Computed values

Within optB88-vdW, a substitutional Cu impurity at the Ge site (site 2 of 3) in La$_{2}$Pd$_{3}$ZnGe$_{4}$ (C222) (1 out of 12) (remark: doubtful: it includes the strain energy of another functional's geometry) is found to have a substitution energy of 0.6 eV.
A (100) slab of SrCuMnGe$_{2}$ (I$\bar{4}$m2) (d$_{slab}$ = 4.2 Å) was studied in DFT-PBEsol, where its work function equals 3.2 eV.
Within DFT-r2SCAN, Ga6NP4As (R3) is found to have a mean electron effective mass of 0.11 electron masses.
Within rev-vdW-DF2, Al$_{2}$SnI$_{2}$Br$_{4}$ (P1) is found to have a volume of 35 Å³ per atom.